Calculations on trigonal VPt3S3Se5 in P3m1 with r²SCAN+D3(BJ) (remark: without LO-TO splitting) yield a highest phonon wavenumber at q = 0 (without LO–TO splitting) of 333 cm⁻¹.

Calculations on tetragonal Ni2AuZn in P4/mmm with DFT-r2SCAN (remark: without LO-TO splitting) yield a highest phonon wavenumber at q = 0 (without LO–TO splitting) of 242 cm⁻¹.

With DFT-HSE06, we obtain for tetragonal Sc2OsNi in P4/mmm (remark: without LO-TO splitting) a highest phonon wavenumber at q = 0 (without LO–TO splitting) of 341 cm⁻¹.

Calculations on tetragonal TaAu5 in P4/mmm with PET-OMat-S (machine-learned potential) (remark: without LO-TO splitting) yield a highest phonon wavenumber at q = 0 (without LO–TO splitting) of 158 cm⁻¹.

Calculations on hexagonal LaSH in P-6m2 with DFT-PBEsol (remark: without LO-TO splitting) yield a highest phonon wavenumber at q = 0 (without LO–TO splitting) of 1132 cm⁻¹.

Calculations on tetragonal Ta3Ni4 in I4/mmm with MACE-MPA-0 (machine-learned potential) (remark: without LO-TO splitting) yield a highest phonon wavenumber at q = 0 (without LO–TO splitting) of 187 cm⁻¹.

Calculations on CoNiGeSi3 in R3m with MACE-MPA-0 (machine-learned potential) (remark: without LO-TO splitting) yield a highest phonon wavenumber at q = 0 (without LO–TO splitting) of 354 cm⁻¹.

Calculations on tetragonal LiZr4TiGe4 in P4/m with DFT-PBEsol (remark: without LO-TO splitting) yield a highest phonon wavenumber at q = 0 (without LO–TO splitting) of 377 cm⁻¹.

With SevenNet-0 (machine-learned potential), we obtain for Sb3Ga3N5As in P3m1 (remark: without LO-TO splitting) a highest phonon wavenumber at q = 0 (without LO–TO splitting) of 538 cm⁻¹.

Calculations on orthorhombic VFeCoPd in Pmmm with DFT-r2SCAN (remark: doubtful; without LO-TO splitting) yield a highest phonon wavenumber at q = 0 (without LO–TO splitting) of 256 cm⁻¹.

With DFT-PBEsol, we obtain for orthorhombic MgHg3Se2Te2 in Cmm2 (remark: without LO-TO splitting) a highest phonon wavenumber at q = 0 (without LO–TO splitting) of 281 cm⁻¹.

With SevenNet-0 (machine-learned potential), we obtain for rhombohedral Lu3ScO6 in R-3 (remark: without LO-TO splitting) a highest phonon wavenumber at q = 0 (without LO–TO splitting) of 629 cm⁻¹.

Calculations on tetragonal Mg2ZrCu4Ge in P4/mmm with MACE-MPA-0 (machine-learned potential) (remark: without LO-TO splitting) yield a highest phonon wavenumber at q = 0 (without LO–TO splitting) of 283 cm⁻¹.

With DFT-PBEsol, we obtain for monoclinic sodium bismuth titanate in C2/c (remark: without LO-TO splitting) a highest phonon wavenumber at q = 0 (without LO–TO splitting) of 859 cm⁻¹.

Calculations on tetragonal RuCuCo2Al4 in I4/mmm with DFT-HSE06 (remark: without LO-TO splitting) yield a highest phonon wavenumber at q = 0 (without LO–TO splitting) of 400 cm⁻¹.

With PET-OMAD-S (machine-learned potential), we obtain for Zr2Hf4TaMoGe4 in I4mm (remark: without LO-TO splitting) a highest phonon wavenumber at q = 0 (without LO–TO splitting) of 261 cm⁻¹.